Crystal; System; Functional; Remark; Result
amorphous HfO₂ with 6.7×10¹⁴ OH/cm²; "reaction O-H* + InMe3 → O-InMe2* + CH4 (InMe3 = trimethylindium) at a full inhibitor layer of (dimethylamino)trimethylsilane (bound by SiMe3(NMe2) + H* → SiC3H9* + C2H7N; 2.5 per nm²), 1.19 nm² cell, gas at 10 Pa"; transition-state theory on ωB97M-V//r²SCAN+rVV10; "not checked against measurements; one patch of a glass that a learned potential made; with estimated vibrations"; "log10 of the net turnover frequency in s⁻¹ at 150 °C, neglecting competing reactions -1.7; log10 of the net turnover frequency in s⁻¹ at 250 °C, neglecting competing reactions -2.1; log10 of the net turnover frequency in s⁻¹ at 350 °C, neglecting competing reactions -2.3"
bare TiN(100); "reaction RuO4 → RuO3* + O* at a full inhibitor layer of acetic acid (bound by AcOH → C2H3O2* + ½ H2; 5.6 per nm²), less one molecule per cell,, 1.78 nm² cell, gas at 10 Pa"; transition-state theory on optB88-vdW//r²SCAN+rVV10; "not checked against measurements; an unconfirmed saddle; its electronic state is in doubt; the product can fall back, so it assumes a further step that takes 1 s; with estimated vibrations"; "log10 of the net turnover frequency in s⁻¹ at 150 °C, neglecting competing reactions -6.6; log10 of the net turnover frequency in s⁻¹ at 250 °C, neglecting competing reactions -5.2; log10 of the net turnover frequency in s⁻¹ at 350 °C, neglecting competing reactions -4.2"
amorphous SiO₂ after drying, with exposed, strained Si and a free OH coverage of 1.4 per nm²; "reaction Hf(MeCp)2Me(OMe) → Hf(MeCp)2(OMe)* + Me* (opening one of the surface's Si-O bonds; Hf(MeCp)2Me(OMe) = methoxo(methyl)bis(methylcyclopentadienyl)hafnium), 1.45 nm² cell, gas at 10 Pa"; transition-state theory on rev-vdW-DF2//r²SCAN+rVV10; "this method missed its lab check on sticking probabilities; a higher saddle may lie on the way; one patch of a glass that a learned potential made; the slab has a lower form"; "log10 of the net turnover frequency in s⁻¹ at 150 °C, neglecting competing reactions 3.5; log10 of the net turnover frequency in s⁻¹ at 250 °C, neglecting competing reactions 3.4; log10 of the net turnover frequency in s⁻¹ at 350 °C, neglecting competing reactions 2.2; log10 of the net turnover frequency in s⁻¹ at 450 °C, neglecting competing reactions 1.2"